First-principles data

Compound & Theory & Remark & Result \\
\hline
a single Ge adatom on Ta(110) & transition-state theory on r2SCAN+rVV10 & this method missed its lab check on barriers & adatom hop rate per path along the easy diffusion direction at 25 °C 27 s⁻¹; adatom hop rate per path along the easy diffusion direction at 100 °C 4700 s⁻¹; adatom hop rate per path along the easy diffusion direction at 250 °C 1.7e+06 s⁻¹; adatom hop rate per path along the easy diffusion direction at 400 °C 4.6e+07 s⁻¹ \\
a single Mg adatom on diamond(111), with one H on each top C atom & transition-state theory on HSE06//r2SCAN+rVV10 & the same calculation in r2SCAN+rVV10 missed its lab check on barriers; a barrier under about 0.01 eV isn't resolved; the prefactor is assumed, and may be tenfold off; only a scale, as the barrier is under 3 kT & adatom hop rate per path along the easy diffusion direction at 25 °C 5.5e+12 s⁻¹; adatom hop rate per path along the easy diffusion direction at 100 °C 7.1e+12 s⁻¹; adatom hop rate per path along the easy diffusion direction at 250 °C 1e+13 s⁻¹; adatom hop rate per path along the easy diffusion direction at 400 °C 1.3e+13 s⁻¹ \\
a single Cl adatom on monolayer 1T-PtSe2 & transition-state theory on r2SCAN+rVV10 & this method missed its lab check on barriers; may depend on the cell and k-mesh & adatom hop rate per path along the easy diffusion direction at 25 °C 3.3e+07 s⁻¹; adatom hop rate per path along the easy diffusion direction at 100 °C 3.1e+08 s⁻¹; adatom hop rate per path along the easy diffusion direction at 250 °C 4e+09 s⁻¹; adatom hop rate per path along the easy diffusion direction at 400 °C 1.6e+10 s⁻¹ \\
isolated platinum adatom on the (111) surface of gold subjected to 1.5% tensile biaxial strain & transition-state theory on RPBE with r2SCAN+rVV10's prefactor & not checked against measurements & adatom hop rate per path along the easy diffusion direction at 25 °C 3.3e+09 s⁻¹; adatom hop rate per path along the easy diffusion direction at 100 °C 1.2e+10 s⁻¹; adatom hop rate per path along the easy diffusion direction at 250 °C 5.6e+10 s⁻¹ \\
In adatom on Hf(0001) & transition-state theory on r2SCAN+rVV10 with PBEsol's prefactor & this method missed its lab check on barriers; the slab's magnetism may be an artefact & adatom hop rate per path along the easy diffusion direction at 25 °C 1.8e+09 s⁻¹; adatom hop rate per path along the easy diffusion direction at 100 °C 7.3e+09 s⁻¹; adatom hop rate per path along the easy diffusion direction at 250 °C 3.6e+10 s⁻¹; adatom hop rate per path along the easy diffusion direction at 400 °C 8.8e+10 s⁻¹ \\
lone Sn adatom on otherwise adsorbate-free α-Al2O3(0001) & transition-state theory on PBEsol with r2SCAN+rVV10's prefactor & the same calculation in r2SCAN+rVV10 missed its lab check on barriers & adatom hop rate per path along the easy diffusion direction at 25 °C 480000 s⁻¹; adatom hop rate per path along the easy diffusion direction at 100 °C 9.6e+06 s⁻¹; adatom hop rate per path along the easy diffusion direction at 250 °C 2.9e+08 s⁻¹; adatom hop rate per path along the easy diffusion direction at 400 °C 1.9e+09 s⁻¹ \\
V adatom on W(100) & transition-state theory on RPBE with r2SCAN+rVV10's prefactor & the same calculation in r2SCAN+rVV10 missed its lab check on barriers & adatom hop rate per path along the easy diffusion direction at 25 °C 6.2e-10 s⁻¹; adatom hop rate per path along the easy diffusion direction at 100 °C 1.7e-05 s⁻¹; adatom hop rate per path along the easy diffusion direction at 250 °C 2.0 s⁻¹; adatom hop rate per path along the easy diffusion direction at 400 °C 1300 s⁻¹ \\
a single Mn adatom on Ti(0001) & transition-state theory on RPBE with PBEsol's prefactor & the same calculation in r2SCAN+rVV10 missed its lab check on barriers; functionals disagree on its spin; only a scale, as the barrier is under 3 kT & adatom hop rate per path along the easy diffusion direction at 25 °C 2.5e+12 s⁻¹; adatom hop rate per path along the easy diffusion direction at 100 °C 2.8e+12 s⁻¹; adatom hop rate per path along the easy diffusion direction at 250 °C 3.4e+12 s⁻¹; adatom hop rate per path along the easy diffusion direction at 400 °C 3.7e+12 s⁻¹ \\
one Ga atom adsorbed on a monolayer of h-BN & transition-state theory on r2SCAN+rVV10 & this method missed its lab check on barriers; the search for paths was incomplete; only a scale, as the barrier is under 3 kT & adatom hop rate per path along the easy diffusion direction at 25 °C 3.5e+11 s⁻¹; adatom hop rate per path along the easy diffusion direction at 100 °C 4.1e+11 s⁻¹; adatom hop rate per path along the easy diffusion direction at 250 °C 4.9e+11 s⁻¹; adatom hop rate per path along the easy diffusion direction at 400 °C 5.4e+11 s⁻¹ \\
single Pb adatom on a MoTe2 monolayer & transition-state theory on rev-vdW-DF2 & the same calculation in r2SCAN+rVV10 missed its lab check on barriers; the prefactor is assumed, and may be tenfold off; only a scale, as the barrier is under 3 kT & adatom hop rate per path along the easy diffusion direction at 100 °C 4.9e+11 s⁻¹; adatom hop rate per path along the easy diffusion direction at 250 °C 1.5e+12 s⁻¹; adatom hop rate per path along the easy diffusion direction at 400 °C 3e+12 s⁻¹ \\
adsorbed Ru monomer on C-modified Pt(111) (¼ ML C) & transition-state theory on r2SCAN+rVV10 & not checked against measurements; the search for paths was incomplete; a lower route may have been missed; the program warned about an electronic state; the added element's arrangement is assumed & adatom hop rate per path along the easy diffusion direction at 25 °C 3e-08 s⁻¹; adatom hop rate per path along the easy diffusion direction at 100 °C 0.00038 s⁻¹; adatom hop rate per path along the easy diffusion direction at 250 °C 17 s⁻¹; adatom hop rate per path along the easy diffusion direction at 400 °C 6800 s⁻¹ \\
C adatom on Rh(111) & transition-state theory on PBEsol & the same calculation in r2SCAN+rVV10 missed its lab check on barriers & adatom hop rate per path along the easy diffusion direction at 25 °C 4.1 s⁻¹; adatom hop rate per path along the easy diffusion direction at 100 °C 1300 s⁻¹; adatom hop rate per path along the easy diffusion direction at 250 °C 910000 s⁻¹; adatom hop rate per path along the easy diffusion direction at 400 °C 3.5e+07 s⁻¹ \\
Zn adatom on Ag(100) & transition-state theory on RPBE with r2SCAN+rVV10's prefactor & the same calculation in r2SCAN+rVV10 missed its lab check on barriers & adatom hop rate per path along the easy diffusion direction at 25 °C 9e+08 s⁻¹; adatom hop rate per path along the easy diffusion direction at 100 °C 5e+09 s⁻¹; adatom hop rate per path along the easy diffusion direction at 250 °C 3.5e+10 s⁻¹; adatom hop rate per path along the easy diffusion direction at 400 °C 1e+11 s⁻¹ \\
isolated Zn adatom on the clean (001) surface of tetragonal β-Mo2N-type W2N & transition-state theory on RPBE with rev-vdW-DF2's prefactor & the same calculation in r2SCAN+rVV10 missed its lab check on barriers; the surface is metastable, as it has a lower form & adatom hop rate per path along the easy diffusion direction at 25 °C 1500 s⁻¹; adatom hop rate per path along the easy diffusion direction at 100 °C 160000 s⁻¹; adatom hop rate per path along the easy diffusion direction at 250 °C 3.5e+07 s⁻¹; adatom hop rate per path along the easy diffusion direction at 400 °C 6.8e+08 s⁻¹ \\
a single Sn adatom on bare wurtzite ZnO(10-10) & transition-state theory on HSE06//r2SCAN+rVV10 with r2SCAN+rVV10's prefactor & the same calculation in r2SCAN+rVV10 missed its lab check on barriers; the adatom is metastable, as it's lower once it enters or rearranges the surface; assumes that the spin changes freely along the path; the prefactor is assumed, and may be tenfold off & adatom hop rate per path along the easy diffusion direction at 25 °C 860000 s⁻¹; adatom hop rate per path along the easy diffusion direction at 100 °C 2.4e+07 s⁻¹; adatom hop rate per path along the easy diffusion direction at 250 °C 1e+09 s⁻¹; adatom hop rate per path along the easy diffusion direction at 400 °C 8.4e+09 s⁻¹ \\
Pd adatom on Mo(100) & transition-state theory on r2SCAN+rVV10 with PBEsol's prefactor & this method missed its lab check on barriers; the slab's magnetism may be an artefact & adatom hop rate per path along the easy diffusion direction at 25 °C 3.3 s⁻¹; adatom hop rate per path along the easy diffusion direction at 100 °C 800 s⁻¹; adatom hop rate per path along the easy diffusion direction at 250 °C 430000 s⁻¹; adatom hop rate per path along the easy diffusion direction at 400 °C 1.4e+07 s⁻¹ \\
isolated Bi adatom on θ-TaN (0001) whose next N sites are all taken by NH & transition-state theory on r2SCAN+rVV10 & this method missed its lab check on barriers; it may desorb before it hops; it has partly or wholly broken a bond of the surface; the program warned about an electronic state; the slab's magnetism may be an artefact; an idealized termination; the prefactor is assumed, and may be tenfold off & adatom hop rate per path along the easy diffusion direction at 25 °C 3.4e-10 s⁻¹; adatom hop rate per path along the easy diffusion direction at 100 °C 1.3e-05 s⁻¹; adatom hop rate per path along the easy diffusion direction at 250 °C 2.2 s⁻¹; adatom hop rate per path along the easy diffusion direction at 400 °C 1900 s⁻¹ \\
a single Re adatom on bare NiSi(010), in the setting Pnma, whose b is the shortest axis & transition-state theory on RPBE with r2SCAN+rVV10's prefactor & the same calculation in r2SCAN+rVV10 missed its lab check on barriers; probably depends on the cell's size; the thin slab distorts; the surface is metastable, as it has a lower form & adatom hop rate per path along the easy diffusion direction at 25 °C 3.7e-28 s⁻¹; adatom hop rate per path along the easy diffusion direction at 100 °C 4.5e-20 s⁻¹; adatom hop rate per path along the easy diffusion direction at 250 °C 7.5e-11 s⁻¹; adatom hop rate per path along the easy diffusion direction at 400 °C 9.7e-06 s⁻¹ \\
isolated manganese adatom on the (0001) surface of ruthenium subjected to 3% tensile biaxial strain & transition-state theory on PBEsol with r2SCAN+rVV10's prefactor & not checked against measurements & adatom hop rate per path along the easy diffusion direction at 25 °C 8.9e+07 s⁻¹; adatom hop rate per path along the easy diffusion direction at 100 °C 7e+08 s⁻¹; adatom hop rate per path along the easy diffusion direction at 250 °C 7.3e+09 s⁻¹; adatom hop rate per path along the easy diffusion direction at 400 °C 2.7e+10 s⁻¹ \\
S adatom on Cu(110) & transition-state theory on PBEsol with r2SCAN+rVV10's prefactor & the same calculation in r2SCAN+rVV10 missed its lab check on barriers & adatom hop rate per path along the easy diffusion direction at 25 °C 880000 s⁻¹; adatom hop rate per path along the easy diffusion direction at 100 °C 1.8e+07 s⁻¹; adatom hop rate per path along the easy diffusion direction at 250 °C 5.6e+08 s⁻¹; adatom hop rate per path along the easy diffusion direction at 400 °C 3.8e+09 s⁻¹ \\
single Cu adatom on the Al(111) surface whose outermost layer is one-quarter W & transition-state theory on PBEsol with r2SCAN+rVV10's prefactor & not checked against measurements; the adatom is metastable, as it's lower once it enters or rearranges the surface; the added element's arrangement is assumed & adatom hop rate per path along the easy diffusion direction at 25 °C 530000 s⁻¹; adatom hop rate per path along the easy diffusion direction at 100 °C 1.1e+07 s⁻¹; adatom hop rate per path along the easy diffusion direction at 250 °C 3.5e+08 s⁻¹; adatom hop rate per path along the easy diffusion direction at 400 °C 2.4e+09 s⁻¹ \\
single Ag atom adsorbed on the H-passivated Ge(100)-2×1 surface with one H per dimer atom & transition-state theory on r2SCAN+rVV10 & this method missed its lab check on barriers; it lies within the top layers, so is no ordinary adatom; may depend on the cell and k-mesh & adatom hop rate per path along the easy diffusion direction at 25 °C 3.6e+09 s⁻¹; adatom hop rate per path along the easy diffusion direction at 100 °C 1.1e+10 s⁻¹; adatom hop rate per path along the easy diffusion direction at 250 °C 4.3e+10 s⁻¹ \\
Ag adatom on Zr(0001) & transition-state theory on r2SCAN+rVV10 with PBEsol's prefactor & this method missed its lab check on barriers; the slab's magnetism may be an artefact; only a scale, as the barrier is under 3 kT & adatom hop rate per path along the easy diffusion direction at 25 °C 1.1e+11 s⁻¹; adatom hop rate per path along the easy diffusion direction at 100 °C 1.8e+11 s⁻¹; adatom hop rate per path along the easy diffusion direction at 250 °C 3.2e+11 s⁻¹; adatom hop rate per path along the easy diffusion direction at 400 °C 4.4e+11 s⁻¹ \\
a single Ag adatom on bare RuO2(110) & transition-state theory on rev-vdW-DF2 & the same calculation in r2SCAN+rVV10 missed its lab check on barriers; a lower route may have been missed & adatom hop rate per path along the easy diffusion direction at 25 °C 3.1e+08 s⁻¹; adatom hop rate per path along the easy diffusion direction at 100 °C 1.9e+09 s⁻¹; adatom hop rate per path along the easy diffusion direction at 250 °C 1.5e+10 s⁻¹; adatom hop rate per path along the easy diffusion direction at 400 °C 4.7e+10 s⁻¹ \\